First-principles data

formula & space group & system & method & remark & result \\
\hline
(001) BaRh3AlP2 surface & No. 129 & another termination & r2SCAN & - & surface energy per unit area 0.8 J/m2 \\
GaSb doped to 10^18.85 cm⁻³ with beryllium, grown at 625 °C in 10^−3 bar of hydrogen with the anion chemical potential a fraction 0.5 of the way from the anion-poor to the anion-rich limit, and subsequently annealed at 500 °C & - & - & VASP (PBEsol with hybrid band edges) & - & base-10 logarithm of the hole concentration per cm³ 18.87; acceptor ionization energy EA 0.0101 eV; log₁₀ of the solute saturation concentration in cm⁻³ 19.78; supersaturation of the dopant -0.359 eV \\
D in vacancy-containing Pd (c_vac = 1000 ppm, T = 180 °C, +0.8 GPa) & - & - & PBE with harmonic transition-state theory and trapping & positive pressure is hydrostatic tension & log10(D_app [m²/s]) -9.512 \\
K6SbCl3 & No. 31 & S substitutional on Cl & the study of a defect (r²SCAN+rVV10, against HSE06's band edges, with one trapped carrier's self-interaction removed) & - & defect formation energy for a midgap Fermi level, minimized over the allowed atomic chemical potentials -0.04 eV \\
CsLaRh4As4 & P4/mmm & - & r²SCAN+rVV10 & - & magnetization M 0.0 Bohr magnetons per atom \\
Ge3Ir2Te3 & R-3 & - & r2SCAN & - & formation energy per atom -0.4 eV/atom \\
Ag11Sb & P-3m1 & - & r2SCAN & with spin-orbit coupling & energy relative to competing phases 31 meV per atom \\
10^19 cm⁻³ Ga-doped silicon grown at a temperature of 1000 °C & - & - & our DFT code (r²SCAN) & - & base-10 logarithm of the hole concentration per cm³ 19.00; acceptor ionization energy EA 0.0398 eV; log₁₀ of the solute saturation concentration in cm⁻³ 20.25; supersaturation of the dopant -0.479 eV \\
Tb2Al3C3H2 & No. 160 & - & r2SCAN & - & atomic volume 12 A^3/atom \\
MgNiSb2F16 & No. 2 & - & r²SCAN+rVV10 & - & formation energy per atom -2.5 eV/atom \\
B2 TmMg & Pm-3m & (110) surface & r2SCAN & - & surface energy per unit area 1.1 J/m2 \\
Si(111) with an overlayer of F & - & - & PBEsol & counted from the hydrogen-terminated face & change in surface stress -0.379 N/m \\
PdPtZn2 & No. 123 & - & PBEsol & - & atomic volume 14 A^3/atom \\
cubic Ca3PCl3 & - & - & HSE06 & - & calculated smallest direct band-gap energy Eg,dir 2.75 eV \\
Ce2BCN & Cmcm & (010) surface & r²SCAN+rVV10 & - & surface energy per unit area 1.0 J/m2 \\
(331) pyrochlore samarium dititanate surface & - & another termination & r2SCAN & - & surface energy per unit area 1.2 J/m2 \\
Ca2HgBr6 & R-3 & (0001) surface, against: CdTe & r²SCAN+rVV10 & - & ionisation energy I at the semilocal level 7.54 eV; EA (semi-local DFT) 4.84 eV \\
Ce3Co2Ge2 & No. 71 & - & r2SCAN & - & formation energy per atom -0.5 eV/atom \\
calcium magnesium silicide (CaMgSi) & No. 194 & (10-11) slab & r2SCAN & - & surface energy per unit area 0.9 J/m2 \\
Mg3Pd2Hg & P4/mmm & - & r2SCAN & - & formation energy per atom -0.6 eV/atom \\
La2GdLuO6 & No. 14 & - & r2SCAN & the magnetic order is undecided & magnetization M 0.7 Bohr magnetons per atom \\
(001) Ce2N2Te surface & No. 139 & another termination & r²SCAN+rVV10 & may be polar & surface energy per unit area 1.5 J/m2 \\
ScAlCO & No. 186 & - & HSE06 & - & calculated smallest direct band-gap energy Eg,dir 3.45 eV \\
GaN: GaN with 2 C and 1 Si added, and 1 Ga and 1 N removed, in charge state +2, structure 6293ea & - & - & our DFT code (PBEsol) & - & E − E_initial -0.64 eV \\
Al2In2As3Sb on AlGa3Sb4 at +0% strain, cation first & - & - & PBEsol & - & barrier strain magnitude 2.14 % \\
(211) cubic zirconium(II) oxide surface & - & - & r²SCAN+rVV10 & perhaps lowered by a distortion & surface energy per unit area 0.7 J/m2 \\
Pt2Ag3Au4 & No. 12 & - & r²SCAN+rVV10 & - & calculated energy band gap 0.0 eV \\
Zr2AlN & P63/mmc & (11-20) surface & r²SCAN+rVV10 & - & WF 3.2 eV \\
La3PbO & No. 221 & - & r2SCAN & - & crystal density 8.10 g/cm^3; energy relative to competing phases 13 meV per atom; cohesive energy Ec 5.11 eV/atom; DOS at the Fermi level 0.92 per eV per atom \\
Y3Ni2In & No. 38 & interstitial H atom & r2SCAN & - & binding energy of an extra hydrogen atom to the host lattice 0.99 eV; ΔV_rel(H_i) 1.2 Å^3; total magnetic moment of the cell with one extra H atom relative to the pristine cell 0.00 μ_B \\
4H polytype of SiC containing 10^18.8 B dopant atoms/cm³ after growth at 1350 °C in a 10^−1 bar hydrogen ambient with anion share 0.6 & - & - & our DFT code (r²SCAN) & hydrogen from H2 or its compound with the anion, whichever gives it the lower chemical potential & base-10 logarithm of the hole concentration per cm³ 17.95; acceptor ionization energy EA 0.165 eV; base-10 logarithm of the compensating charge per cubic centimeter 14.73; supersaturation of the dopant 0.391 eV \\
polar HfO2 with an O3c vacancy next to Al (Δμ(O) = −2 eV) & - & - & HSE06 & - & structural relaxation energy associated with the first electron 1.18 eV; vertical trap depth of the first electron 2.91 eV; EB 1.33 eV \\